Computed values

1. W5Mo7 [C2/m]: HSE06 (remark: doubtful: it includes the strain energy of another functional's geometry) formation energy 0.00 eV per atom
2. MgZn3C4N8 [C2]: PET-OMat-S (machine-learned potential) formation energy -0.27 eV per atom
3. MgAg2Cu [Fm-3m]: LDA (remark: doubtful: it includes the strain energy of another functional's geometry) formation energy -0.08 eV per atom
4. Sc4InGaN2 [P-6m2]: PBEsol formation energy -1.30 eV per atom